Calculated properties

The reaction F* + H* → HF(g) (recombinative desorption) at the two atoms of one dimer (Ge-F and Sn-H) on Ge(001)-(2×1):H surface, apart from the reacting sites (lateral cell area of 2.56 nm²) was studied in HSE06-D3(BJ)//r²SCAN+rVV10 with a ωB97M-V cluster correction (remark: r2SCAN+rVV10 missed its lab check on barriers), where its activation barrier equals 1.93 eV and its reverse barrier (from the adsorbed products) equals 0.76 eV.
substitutionally Al-doped w-CdS (P6₃mc), Al_Cd at 2.78% site fraction of the Cd sublattice, 5.5×10²⁰ cm⁻³ (periodically arranged neutral impurities, cell dimensions from r2SCAN+rVV10 for the undoped crystal, no spin-orbit interaction) was studied in r2SCAN meta-GGA (remark: not checked against measurements), where its shift of the valence band edge on doping (aligned at the host's cores) equals -0.040 eV, its spectral weight kept by the valence band edge equals 91 %, its share of the valence band edge on Al equals 0.1 %, its shift of the conduction band edge on doping (aligned at the host's cores) equals -0.060 eV, its spectral weight kept by the conduction band edge equals 99 % and its share of the conduction band edge on Al equals 1.1 %.
Within r²SCAN ΔSCF, the Al–Zr complex (AlGa–ZrGa) in monoclinic Ga$_{2}$O$_{3}$ (charge +1, on the Ga site with 6 O at 1.94 to 2.07 Å, atom: Al with 6 O at 1.86 to 2.03 Å, part of the defect) (remark: such values missed their lab check, which had only other elements) is found to have a core-level Al 2p binding-energy shift (relative to Al on Ga's site at charge 0) of 0.45 eV, an initial-state part of the Al 2p shift (relative to Al on Ga's site at charge 0) of 0.46 eV and a final-state (screening) part of the Al 2p shift (relative to Al on Ga's site at charge 0) of -0.01 eV.
The band of the O-H stretch of weakly hydrogen-bonded OH bonded to Si (the higher in wavenumber of 2 such; one mode per cell) at the reacting site before the step O-HfI3* + H → O-HfI2* + HI (earlier: HfI4 binds at O-H and loses I as HI) on α-cristobalite SiO$_{2}$(101) surface with 4.9 single silanol groups per nm² (A$_{cell}$ = 1.6 nm²) was studied in rev-vdW-DF2 (remark: not checked against measurements), where its infrared intensity (per cell, field normal to the surface) equals 130 km/mol.
Within binary-encounter-Bethe (BEB) theory on Hartree-Fock orbitals with an ωB97M-V threshold, gaseous Se(NH2)(NEtMe) (name: amido(ethylmethylamido)selenium) (remark: this method missed its lab check) is found to have a peak total electron-impact ionization cross section of 16.9 Å².
As on Si's site next to interstitial F in 4H-SiC in P63mc (4H polytype, charge 0, on the Si site with 4 C at 1.88 to 1.89 Å) was studied in r2SCAN meta-GGA (remark: such values missed their lab check), where its initial-state C 1s binding-energy shift from the perfect crystal (one atom 3.0 Å from the defect's centre) equals 0.91 eV, its initial-state Si 2p binding-energy shift from the perfect crystal (one atom 3.1 Å from the defect's centre) equals 0.12 eV, its initial-state C 1s binding-energy shift from the perfect crystal (mean over 2 atoms 3.3 Å from the defect's centre) equals -0.46 eV, its initial-state Si 2p binding-energy shift from the perfect crystal (one atom 4.0 Å from the defect's centre) equals 0.16 eV and its initial-state Si 2p binding-energy shift from the perfect crystal (one atom 4.6 Å from the defect's centre) equals -0.25 eV.
Within HISS, an Y monovacancy (VY) in bixbyite Y$_{2}$O$_{3}$ (Y sublattice position coordinated by 6 O atoms, mean separation 2.28 Å, total spin magnetization 3 μB (charge state +2), 2 μB (charge state +1)) (remark: the spin is unsure; such values missed their lab check) is found to have a relaxation energy (charge +2, from the geometry of charge +1) of 1.41 eV, a Huang Rhys factor (charge +2, from the geometry of charge +1) of 36, an effective phonon energy (charge +2, along the +2/+1 configuration coordinate) of 34 meV, a relaxation energy (charge +1, from the geometry of charge +2) of 1.44 eV, a Huang Rhys factor (charge +1, from the geometry of charge +2) of 35 and an effective phonon energy (charge +1, along the +2/+1 configuration coordinate) of 37 meV.
An O atom (bonded to 4 Zn; to 5 Zn without the defect; 1.98 Å from the defect) at an O vacancy (charge +2; the missing O was bonded to 4 Zn; nearest metals Zn at 2.0 Å, Zn at 2.2 Å, Zn at 2.6 Å, Zn at 2.9 Å and Zn at 3.3 Å) in amorphous Ga-Zn oxide (Ga:Zn = 1:5) was studied in r2SCAN meta-GGA (remark: such values missed their lab check; a learned potential made the glass), where its quadrupole coupling C_Q of ¹⁷O equals 2.06 MHz and its field-gradient asymmetry η equals 0.83.
Within HSE06 hybrid DFT, substitutional Ag (AgC) in C in Fd$\bar{3}$m (total magnetic moment 2 μB for q = +1 and 3 μB for q = 0) (remark: the spin is unsure; such energies were too low in their lab check) is found to have a vertical emission energy if radiative (electron capture at charge +1) of 3.70 eV, a vertical photoionization energy (electron release from charge 0) of 4.01 eV, a vertical emission energy if radiative (hole capture at charge 0) of 1.28 eV and a vertical photoionization energy (hole release from charge +1) of 1.59 eV.
Within r²SCAN+rVV10, the reaction O-H* + Si2Cl6 → O-Si(SiCl3)Cl2* + HCl (first ligand exchange; SiCl3 = trichlorosilyl) on amorphous Al$_{2}$O$_{3}$ with 7.2 OH/nm² (lateral cell area of 1.11 nm²) (remark: one patch of a glass that a learned potential made; other bonds change too) is found to have a H-Cl distance at the transition state (a bond that the reaction forms) of 1.74 Å, a Si-O distance at the transition state (a bond that the reaction forms) of 1.67 Å, a O-H distance at the transition state (a bond that the reaction breaks) of 1.07 Å, a Si-Cl distance at the transition state (a bond that the reaction breaks) of 2.75 Å and a lower bound on the transition state's imaginary frequency of 114 cm-1.
complex of one oxygen vacancy and 2 fluorine atoms near the a-La$_{2}$O$_{3}$/a-SiO$_{2}$ interface (0.5 angstroms inside the La$_{2}$O$_{3}$ (amorphous) from interface 1) was studied in HISS (remark: one site in one model; the same calculation in HSE06 missed its lab check), where its transition level above valence band of amorphous La2O3 (0/-2) equals 4.19 eV.
Within r2SCAN meta-GGA, the Ni-B pair (Ni on Cu's site and interstitial B) in Cu in Fm-3m (108-site supercell, 4.03 Å apart, sharing 1 host neighbour, B beside 6 Cu) is found to have a magnetic moment of Ni of 0.00 μB and a magnetic moment of B of 0.00 μB.